Simulation summary

ordered TaW1.5Mo0.5 in Cmm2 by optB88-vdW => density of states within about 0.2 eV of the Fermi level 0.522 states/eV per atom
SiTi in I-4m2 by DFT (PBEsol) => density of states within about 0.2 eV of the Fermi level 0.394 states/eV per atom, mean Fermi velocity 4.028 10⁵ m/s
NaLiPd6 in C2/m, +2% biaxial strain in the (001) plane by DFT-LDA => density of states within about 0.2 eV of the Fermi level 1.123 states/eV per atom
Si2CGe in Cm, -2% biaxial strain in the (010) plane by rSCAN (remark: doubtful: the k-mesh, or the interpolation on it, may be too coarse) => density of states within about 0.2 eV of the Fermi level 0.151 states/eV per atom
BiTe in Fm-3m by LAK => density of states within about 0.2 eV of the Fermi level 0.830 states/eV per atom, mean Fermi velocity 11.75 10⁵ m/s
HfNb2N3 in P-3m1, at 5 GPa by r2SCAN meta-GGA => density of states within about 0.2 eV of the Fermi level 0.405 states/eV per atom
HfTa2C3 in I4/mmm, uniaxial strain ∥ [100]: +1.6% by r2SCAN meta-GGA => density of states within about 0.2 eV of the Fermi level 0.274 states/eV per atom
Nb2Mo2S5Se3, sheet, ε_biax = +3% in plane by DFT (PBE) => density of states within about 0.2 eV of the Fermi level 0.502 states/eV per atom, energy relative to the unstrained cell 21.70 meV/atom, mean in-plane stress, positive in tension 3.637 N/m
MnLi in Pm-3m, on the lattice of MnV by DFT-LDA => density of states within about 0.2 eV of the Fermi level 0.995 states/eV per atom, mean Fermi velocity 2.946 10⁵ m/s, spin polarisation near the Fermi level -42.96 %, largest spin moment on one atom 2.869 μB
Li2CuTi in P4/mmm, at 16 GPa by DFT (PBE) (remark: doubtful) => density of states within about 0.2 eV of the Fermi level 1.123 states/eV per atom, mean Fermi velocity 2.566 10⁵ m/s, spin polarisation near the Fermi level 15.86 %, largest spin moment on one atom 0.172 μB
GeMoCSn in R3m by LAK => density of states within about 0.2 eV of the Fermi level 0.800 states/eV per atom, mean Fermi velocity 4.409 10⁵ m/s
BaFeCoAs2 in I-4m2, biaxially strained by -2% in the (001) plane by DFT (PBE) => density of states within about 0.2 eV of the Fermi level 0.571 states/eV per atom, energy relative to the unstrained cell 7.537 meV/atom, mean in-plane stress, positive in tension -3.011 GPa